DFT results

formula & space group & case & functional & remark & EA [eV] \\
\hline
orthorhombic ordered W$_{0.5}$Mo$_{0.5}$O$_3$ & No. 38 & two-dimensional structure, number of layers: 1 & rev-vdW-DF2 & doubtful & 8.8 \\